compound & symmetry & theory & remark & mixing energy relative to BaGeO$_3$ and BaSiO$_3$ in the P212121 structure [meV atom⁻¹] \\
\hline
Ba$_4$Si$_3$GeO$_{12}$ & P1, triclinic & DFT-r2SCAN & doubtful: it includes the strain energy of another functional's geometry & 2.238 \\